DFT results

Sr2Si5N8 (Pmn2_1), on the r2SCAN structure; G0W0 from r²SCAN, plus r²SCAN's shift by spin-orbit coupling; calculated band-gap energy: 5.06 eV [lab value: optical gap 4.4 eV (approximate, reflection spectrum)]